Simulation summary

GGA-PBE run on CdSnP2 (space group R3m), (11-20) surface, 6.3 Å film finished: vacuum work function = 5.1 eV
PET-OMat-S (machine-learned potential) run on α-SnS (space group Pnma), (010) surface, 4.0 Å film finished: surface energy per unit area = 0.2 J m-2
GGA-PBEsol run on La2Ni2I (space group P-6m2), (11-20) surface, 8.1 Å film finished: calculated band gap E_g = 0.0 eV
HSE06+D3(BJ) run on rhombohedral CdI₂ (space group No. 160), two-dimensional structure, thickness 1 layer finished: IP = 7.0 eV
r²SCAN run on cubic pyrochlore AgSbO₃, Ge replacing Sb, 1 out of 8 finished: length of lattice vector a = 10.22 angstrom, mean dopant–neighbour distance over the 6 closest atoms = 1.896 angstrom, atomic volume change ΔΩ/Ω_0 = -2.009 %
GGA-PBE run on Na2MnZnSb2 (space group P-4m2) finished: length of lattice vector a = 4.418 angstrom, length of lattice vector c = 7.533 angstrom
r²SCAN run on cubic AuBe(001) (space group No. 198), t_film = 7.0 Å finished: surface energy per unit area = 1.2 J m-2
r²SCAN run on delafossite CuInO₂, neutral In-on-Cu antisite, 28 atoms per supercell, pure elements as reference finished: defect formation energy = 0.3 eV
GGA-PBE run on Hf5C2N3 (space group C2/m), B substituting for N (site 1 of 2), 1 in 9 finished: D(E) averaged from about 0.4 eV below to about 0.4 eV above E_F = 0.220 states/eV per atom
revPBE run on chalcopyrite CuGaS₂(110), t_film = 5.7 Å (remark: doubtful: it includes the strain energy of another functional's geometry) finished: surface energy per unit area = 0.3 J m-2
GGA-PBE run on B2 RuTi(110), t_film = 6.5 Å finished: calculated band gap E_g = 0.0 eV [observed: bulk RuTi (B2, Pm-3m): band gap 0 eV (a metal, no gap)]
mBJ run on Rb2KB2Ta3O12 (space group Amm2) finished: conduction-band effective mass = 0.73 mₑ
GGA-PBE run on Ge3Si (space group R-3m), Ga substituting for Ge (site 2 of 3), under +1% of biaxial strain in the (0001) plane ({111} on the underlying cubic axes), 1 in 24 finished: length of lattice vector a = 4.057 angstrom, length of lattice vector c = 39.27 angstrom, mean dopant–neighbour distance over the 4 closest atoms = 2.470 angstrom, atomic volume change ΔΩ/Ω_0 = 0.344 %
HSE06@PBE run on monoclinic GaNbO₄ (space group No. 12) finished: calculated smallest direct gap = 5.841 eV
r²SCAN run on CuAu-I ordered In₀.₅Ga₀.₅As, neutral In-on-Ga antisite, 32-site supercell finished: mean radial shift ⟨Δr⟩ of the defect's first neighbours (negative if inward) = 0.142 angstrom, greatest distance moved by any host atom = 0.142 angstrom
PBE+D3 run on 4H-SiC(10-10) (space group No. 186), H-capped slab of thickness 8.0 Å finished: electron affinity χ = 2.3 eV